Simulation summary

Task: estimate the HSE06 result for Mg5CdTe2SSe3 (Pmm2).
Answer: ΔH_f -1.12 eV atom⁻¹

Q: What does r²SCAN give for GaGePt4 (P4/mmm, #123)?
A: The ΔH_f is -0.52 eV atom⁻¹.